DFT results

Q: What does PBEsol+DMFT give for Pd2Tl3 (space group P-3m1)?
A: The largest long-lived d-shell local moment in the paramagnetic state is 0.006 μ_B, the instantaneous d-shell moment (maximum over sites) is 0.671 μ_B and the quasiparticle mass enhancement 1/Z is 1.011.

Task: estimate the DFT-r2SCAN result for YZrSnC (space group P$\bar{3}$m1).
Answer: ΔH$_{f}$ -0.78 eV per atom

Q: What does r2SCAN+rVV10 give for KSnBrI$_{2}$ (space group P2$_{1}$/m)?
A: The mean atomic volume is 36.5 Å3/atom.

Task: estimate the AM05 result for NbVF$_{6}$ (space group I4/mmm) (remark: doubtful: it includes the strain energy of another functional's geometry).
Answer: ΔH$_{f}$ -2.74 eV per atom

Q: What does DFT-r2SCAN give for TiGeO$_{4}$ (space group I4$_{1}$/a) (with the lattice vectors of HfGeO$_{4}$)?
A: The mean nearest-neighbour (NN) spacing is 1.846 angstrom and the average nearest-neighbor distance at the 8-coordinate Ti site is 2.175 angstrom.

Task: estimate the vdW-DF-C09 result for RbMg$_{4}$Sb$_{3}$ (space group R$\bar{3}$m).
Answer: mean atomic volume 31.0 Å3/atom

Q: What does PET-OMAD-S (machine-learned potential) give for NbIr (space group P4/mmm) (-1.5% uniaxial strain along [100], other dimensions held) (remark: without LO-TO splitting)?
A: The ω$_{max}$(Γ) is 214 cm^-1.

Task: estimate the DFT-HSE06 result for ScInAl$_{2}$N$_{4}$ (space group R$\bar{3}$m) ((0001) biaxial strain, ε = -3.6%).
Answer: calculated minimum direct energy gap 3.292 eV